a single Zr adatom on bare Si(100), with buckled dimers (p(2×2)) was studied in r2SCAN+rVV10, where its nearest-neighbour distance to Si at the preferred adsorption site equals 2.53 Å, its h_ad at the global-minimum site (zero at the clean surface's outermost atom) equals 0.70 Å, its Bader charge q in the most favorable site equals 1.44 e and its abs(μ_spin) on the adatom (Hirshfeld, lowest site) equals 0.00 Bohr magnetons.